Simulation summary

We ran PBE+D3(BJ) on CdHgCl2Br2 (space group P21/m) (+0.8% [010] uniaxial strain) and found that its conduction-band effective mass is 0.35 m₀.
We ran GW (G₀W₀@PBE) on AlTaO4 (space group P2/c) and found that its calculated minimum direct energy gap is 5.703 eV.